Calculations on PbSi3C3Sn (P3m1) (+0.8% biaxial strain in the (0001) plane) with optB88-vdW (remark: doubtful: the k-mesh, or the interpolation on it, may be too coarse) yield a density of states within about 0.2 eV of the Fermi level of 0.212 states/eV per atom.

Calculations on Ga₂In₂SSe₃ (P3m1, no. 156) (under biaxial strain of +1% in the (0001) plane) with PBE+D3(BJ) yield a strain normal to the (0001) plane of -0.703 %.